According to PBEsol ΔSCF on r2SCAN+rVV10 geometries, a surface Ga atom (bonded to 4 O, and to N of the adsorbate; 0.8 Å below the adsorbate-free surface's top heavy atom) beside intact adsorbed Zr(NMe2)4 on a-InGaZnO$_{4}$ with OH coverage of 6.9 nm⁻² (coverage = 0.86/nm2) (remark: its lab check passed, but had no case like this; one small patch, and a learned potential made the glass; the surface is metastable, as it has a lower form; its calibration, in a metal, may not carry over; at best metastable, as a reacted form is lower) has a core-level Ga 2p3/2 binding energy (from the vacuum level of the adsorbate-free surface, calibrated to one measured line) of 1121.52 eV.